According to MACE-MPA-0 (machine-learned potential), GaAlO$_{3}$ (space group R3, no. 146) has a total energy with respect to the R32-ordered phase of 1.155 meV/atom.